Calculated properties

We ran PBEsol on Ba2AlTaO6 (P4/mmm) (+2% biaxial strain in (001), no Poisson relaxation) and found that its lowest optical phonon frequency at Γ (imaginary shown as negative) is 63.98 cm^-1.
When ZrTiSiGe (Pmmm) is calculated with PET-MAD-S 1.6 (machine-learned potential), the lowest optical phonon frequency at Γ (imaginary shown as negative) is -108.4 cm^-1.
We ran PBEsol on InScO3 (P6_3/mmc) (lattice parameters set to InGaO3 values) and found that its lowest optical phonon frequency at Γ (imaginary shown as negative) is 68.05 cm^-1.
When PtS2 (P-3m1) is calculated with PBE+D3(BJ), the lowest optical phonon frequency at Γ (imaginary shown as negative) is 295.1 cm^-1.
We ran r²SCAN on LiPdSn2 (Fm-3m) and found that its lowest optical phonon frequency at Γ (imaginary shown as negative) is 69.84 cm^-1.
When CdSiN2 (R3m) (lattice parameters set to ZnSiN2 values) is calculated with PET-OMat-S (machine-learned potential), the lowest optical phonon frequency at Γ (imaginary shown as negative) is 44.93 cm^-1.
We ran Stillinger-Weber (force field) on Cd2SeTe (P3m1) and found that its lowest optical phonon frequency at Γ (imaginary shown as negative) is 62.56 cm^-1.
When ScLu2AlO6 (P-6m2) is calculated with PBE, the lowest optical phonon frequency at Γ (imaginary shown as negative) is 71.05 cm^-1.